Simulation summary

Sr2Al2O5 (strontium aluminum oxide) in No. 46 by r²SCAN -> second-order elastic constant C44 57.7 GPa, second-order elastic constant C55 88.9 GPa, second-order elastic constant C66 65.9 GPa
AgBiCuO4 (silver bismuth copper oxide) in No. 74 by r2SCAN+U -> ρλ figure of merit along the worst transport axis 405 ×10⁻¹⁶ Ω m², spin polarisation of the current 32 %
Ca3Sc2TaN6 in C2/m by r²SCAN -> second-order elastic constant C11 326 GPa, second-order elastic constant C12 96.2 GPa, second-order elastic constant C13 86.1 GPa, second-order elastic constant C22 328 GPa, second-order elastic constant C23 85.8 GPa, second-order elastic constant C33 331 GPa
SrThN2 (strontium thorium nitride) in No. 194 by r2SCAN shifted to the HSE06 gap -> long-wavelength refractive index 2.53, high-frequency relative permittivity 6.41, n(589 nm) 2.87, double refraction at long wavelengths 0.101, birefringence Δn at 589 nm 0.138, lowest photon energy with direct absorption coefficient α_dir ≥ 1 μm⁻¹ 2.01 eV
Y2Pt6Ge (yttrium platinum germanide) in No. 164 by r²SCAN -> colour parameter L* 77, CIE a* 4, CIE 1976 b* coordinate -1, CIELAB chroma C* 4
YSc3(BO3)4 in P-1 by r²SCAN -> volume per atom 10 Å³/atom
intermetallic Ca2Pd3Sn2 in No. 12 by r²SCAN -> colour parameter L* 77, CIE a* 3, CIE 1976 b* coordinate 2, CIELAB chroma C* 4
intermetallic Ti3Ni in No. 223 by r²SCAN -> Curie–Weiss temperature 82 K
WHCl6 in No. 2 by HSE06 -> calculated direct band gap 1.40 eV
BiKGeO4 in No. 11 by r²SCAN -> m*_DOS (electrons) 2.3 m_0, effective DOS Nc (T = 300 K) 8.7e+19 per cm³, E_CB2 − E_CB1 0.00 eV, effective mass of a hole (m*h) 3.8 m_0, mh* (DOS) 9.0 m_0, valence-band effective DOS at 300 K 6.7e+20 per cm³
intermetallic Y2TiIr3 in No. 194 by r²SCAN -> ε1 at 633 nm 1.3, dielectric loss factor ε″ at 633 nm wavelength 26
MgGa12Al6 in R-3 by r²SCAN -> formation enthalpy 0.1 eV atom⁻¹
Y2CoPtO6 (yttrium cobalt platinum oxide) in No. 14 by r2SCAN+U -> n(O 2p) per atom summed over filled states 5.0, occupied O 2p band centre relative to the VBM -3.42 eV
CoHF3 in P21/c by r2SCAN+U+rVV10 -> average on-site plus induced spin moment μs per Co 3 μ_B
BaAgVTe3 (barium silver vanadium telluride) in No. 11 by r2SCAN+rVV10 -> DOS(EF) 0.34 per eV per atom
FePtSb6 (iron platinum antimonide) in No. 12 by r2SCAN+rVV10 -> electron effective mass 0.30 m_0